KZrO3 (space group #12) by r2SCAN+D3(BJ) -> mean clamped-ion dielectric constant 3.650, long-wavelength index of refraction (isotropic average) 1.911
Mg6Ga3Si2Ge (space group C2), -2.4% biaxial strain in the (001) plane by DFT (LDA) -> near-Fermi-level density of states (DOS, window half-width ≈ 0.4 eV) 0.211 states/eV per atom